First-principles data

crystal, system, theory, result
alpha-quartz SiO₂, "defect pair of a zirconium substitutional on silicon and an interstitial hydrogen atom, charge +1, C1 symmetry, atom: the defect's H, with 1 O as neighbours", r2SCAN meta-GGA, single-atom spring constant k_max along the stiffest direction with all other atoms clamped 37.8 eV/Å²; second-largest eigenvalue of the single-atom Hessian (all other atoms frozen) 4.71 eV/Å²; on-site force constant along the softest direction (all other atoms fixed) 1.43 eV/Å²; decrease in harmonic zero-point energy on replacing hydrogen with deuterium 87 meV
monoclinic Ga₂O₃, "defect pair of a tin substitutional on gallium and an interstitial hydrogen atom, charge 0, at a 6-fold site of Ga, Cs symmetry, atom: the defect's H, with 2 Ga as neighbours", r2SCAN meta-GGA, single-atom spring constant k_max along the stiffest direction with all other atoms clamped 10.2 eV/Å²; second-largest eigenvalue of the single-atom Hessian (all other atoms frozen) 8.50 eV/Å²; on-site force constant along the softest direction (all other atoms fixed) 3.85 eV/Å²; decrease in harmonic zero-point energy on replacing hydrogen with deuterium 75 meV
monoclinic ZrO₂, "defect pair of a germanium substitutional on zirconium and a nitrogen substitutional on oxygen, charge -1, at a 4-fold site of O, C1 symmetry, atom: the defect's N, with 1 Ge, 3 Zr and 3 O as neighbours", r2SCAN meta-GGA, single-atom spring constant k_max along the stiffest direction with all other atoms clamped 23.0 eV/Å²; second-largest eigenvalue of the single-atom Hessian (all other atoms frozen) 13.4 eV/Å²; on-site force constant along the softest direction (all other atoms fixed) 8.93 eV/Å²
cubic diamond (C), "defect pair of the carbon self-interstitial and an interstitial hydrogen atom, charge -1, Cs symmetry, atom: the defect's H, with 1 C as neighbours", r2SCAN meta-GGA, single-atom spring constant k_max along the stiffest direction with all other atoms clamped 50.3 eV/Å²; second-largest eigenvalue of the single-atom Hessian (all other atoms frozen) 11.4 eV/Å²; on-site force constant along the softest direction (all other atoms fixed) 10.4 eV/Å²; decrease in harmonic zero-point energy on replacing hydrogen with deuterium 127 meV